Calculated properties

## CsBiO$_{2}$ (Pma2)
r2SCAN+rVV10 results
cell volume per atom: 24.8 Å³ per atom

## alpha-sodium tetrahydroborate (F$\bar{4}$3m)
r²SCAN results
heat of formation: -0.37 eV/atom
experiment: NaBH4 (Fm-3m): formation enthalpy -45.63 kcal/mol (298 K)